amorphous multicomponent oxide with In, Ga and Zn cations in a mole ratio of 1:3:2, O atom (bonded to 1 In, 2 Ga and 1 Zn; 2.83 Å from the defect) at an O vacancy holding one H (charge +1; as H on metal; the missing O was bonded to 3 Ga and 1 Zn; nearest metals Ga at 1.8 Å, Ga at 2.2 Å, Ga at 2.3 Å, Zn at 2.3 Å and Ga at 2.9 Å)
functional: HSE06 on r2SCAN geometries
remark: such values missed their lab check; a learned potential made the glass
¹⁷O quadrupole coupling C_Q (eQV_zz/h): -2.17 MHz

a-In-Zn-O (cation ratio In:Zn = 1:3), Zn atom (bonded to 5 O; to 4 O without the defect; 2.72 Å from the defect) at interstitial H (charge -1; as a hydroxyl; nearest metals Zn at 2.3 Å, Zn at 2.4 Å, Zn at 2.5 Å, Zn at 2.7 Å and Zn at 2.9 Å)
functional: HSE06 on r2SCAN geometries
remark: such values missed their lab check; a learned potential made the glass; it may ionize in a larger cell; metals trap two of the electrons, and in HSE06 such forms are almost never as stable as charge +1; includes a lasting rearrangement of the glass; the sign means little, as η is near 1
⁶⁷Zn quadrupole coupling constant (C_Q): 14.3 MHz

(21-33) twin boundary of MoP with the WC structure
functional: r2SCAN
remark: not checked against measurements
grain boundary energy (γ$_{gb}$): 1.585 J m-2
interfacial excess volume per unit area: 0.27 Å

HF adsorbed at 1.1 nm⁻² on hydroxylated bixbyite In$_{2}$O$_{3}$(111) bearing 3.4 bridge-bonded OH per nm², 1.78 nm² surface cell
functional: r2SCAN+rVV10
remark: a rebuilt layer, which a real surface needn't reach
E$_{HOMO}$ of the slab's top half (vs. vacuum level): -6.31 eV
CBM of the slab's upper half vs. vacuum: -4.56 eV